DFT results

hybrid DFT (HSE06) gives As on C's site next to a vacancy of C in C [Fd-3m] (charge 0, spin 1/2, about C2h symmetry) a total spin population on the As atoms of -0.01 electrons and a total spin population on the C atoms of 1.01 electrons.
hybrid DFT (HSE06) gives the V_Ga-H_i associate in zinc-blende gallium arsenide [F-43m] (0 charge state, spin-1, near-Cs symmetry) (remark: the ground state is unsure) a total spin population on the As atoms of 1.69 electrons, a total spin population on the Ga atoms of 0.27 electrons and a total spin population on the H atoms of 0.04 electrons.